Q: What does r2SCAN+rVV10 give for C20H24Mo2N2O8 (P-1)?
A: The stiffness coefficient c44 is 8.8 GPa, the stiffness coefficient c55 is 15.9 GPa, the stiffness coefficient c66 is 12.8 GPa, the stiffness coefficient c14 is 4.5 GPa, the stiffness coefficient c15 is -4.4 GPa and the stiffness coefficient c16 is -6.9 GPa.

Q: What does r2SCAN give for CaCoIn6 (P4/mmm)?
A: The stiffness coefficient c11 is 76.0 GPa, the stiffness coefficient c12 is 37.4 GPa, the stiffness coefficient c13 is 43.7 GPa, the stiffness coefficient c33 is 77.6 GPa, the stiffness coefficient c44 is 24.9 GPa and the stiffness coefficient c66 is 33.4 GPa.

Q: What does r2SCAN+U give for Sr2Mn(PO4)(P2O7) (P2_1/c)?
A: The stiffness coefficient c46 is 1.7 GPa.

Task: estimate the r2SCAN+rVV10 result for C12H10Ho2O16 (P-1).
Answer: stiffness coefficient c24 33.1 GPa, stiffness coefficient c25 -1.2 GPa, stiffness coefficient c26 21.3 GPa, stiffness coefficient c34 -7.5 GPa, stiffness coefficient c35 -17.3 GPa and stiffness coefficient c36 7.6 GPa

Q: What does r2SCAN+rVV10 give for Ba3Bi2O (Cmcm)?
A: The stiffness coefficient c44 is 20.2 GPa, the stiffness coefficient c55 is 12.7 GPa and the stiffness coefficient c66 is 26.9 GPa.

Q: What does r2SCAN give for vanadium diphosphide (C2/m)?
A: The stiffness coefficient c46 is 17.4 GPa.

Q: What does r2SCAN+rVV10 give for C8H7CoN3O2S2 (P-1)?
A: The stiffness coefficient c11 is 23.3 GPa, the stiffness coefficient c12 is 14.3 GPa, the stiffness coefficient c13 is 11.7 GPa, the stiffness coefficient c22 is 43.5 GPa, the stiffness coefficient c23 is 8.3 GPa and the stiffness coefficient c33 is 25.9 GPa.

Q: What does r2SCAN give for Ba5Zn4Ga (P4/mmm)?
A: The stiffness coefficient c11 is 41.9 GPa, the stiffness coefficient c12 is 14.7 GPa, the stiffness coefficient c13 is 15.3 GPa, the stiffness coefficient c33 is 41.2 GPa, the stiffness coefficient c44 is 19.2 GPa and the stiffness coefficient c66 is 19.4 GPa.

Q: What does r2SCAN give for Y3S4 (Cmmm)?
A: The stiffness coefficient c11 is 106 GPa, the stiffness coefficient c12 is 24.6 GPa, the stiffness coefficient c13 is 53.3 GPa, the stiffness coefficient c22 is 171 GPa, the stiffness coefficient c23 is 22.7 GPa and the stiffness coefficient c33 is 137 GPa.

Task: estimate the r2SCAN result for Y5CoAg4 (P4/mmm).
Answer: stiffness coefficient c11 109 GPa, stiffness coefficient c12 48.9 GPa, stiffness coefficient c13 56.6 GPa, stiffness coefficient c33 110 GPa, stiffness coefficient c44 35.4 GPa and stiffness coefficient c66 34.6 GPa

Task: estimate the r2SCAN result for Sc4Bi2PSe (P2/m).
Answer: stiffness coefficient c44 60.0 GPa, stiffness coefficient c55 58.8 GPa, stiffness coefficient c66 45.6 GPa, stiffness coefficient c15 -14.5 GPa, stiffness coefficient c25 14.8 GPa and stiffness coefficient c35 -0.5 GPa

Task: estimate the r2SCAN+U result for CuMoF6 (P-1).
Answer: stiffness coefficient c11 54.9 GPa, stiffness coefficient c12 7.1 GPa, stiffness coefficient c13 31.2 GPa, stiffness coefficient c22 40.7 GPa, stiffness coefficient c23 27.8 GPa and stiffness coefficient c33 83.9 GPa